crystal; space group; system; method; E_strained − E_unstrained [meV/atom]; uniaxial stress (tension positive) [GPa]
GeSi3; P2/m; [100] axis strained uniaxially by +1%; PET-OMAD-S (machine-learned potential); 1.040; 1.624